Simulation summary

Within HSE06, the Mg_{Zr}–Ge_{Zr} pair in m-ZrO2 (remark: the host may rearrange around Ge_Zr–Mg_Zr(0)) is found to have a binding energy (positive if they attract) (Ge_Zr(0) + Mg_Zr(0) → Ge_Zr–Mg_Zr(0)) of 0.71 eV.
The In_{Si}–Bi_{Si} pair in Si-I was studied in HSE06, where its binding energy (positive if they attract) (Bi_Si(+1) + In_Si(-1) → Bi_Si–In_Si(0)) equals 0.61 eV.